WC run on Ba2LaRuO6 (P-1) (remark: not the ground state) finished: net magnetic moment = 0.30 μB per atom
WC run on L12 Mn3Ge (Pm-3m), +2.4% uniaxial strain along [001], other dimensions held finished: net magnetic moment = 1.79 μB per atom [measured: unstrained Mn3Ge (D0_22, I4/mmm): saturation moment per atom 0.23 μB (298 K, composition Mn3.4Ge)]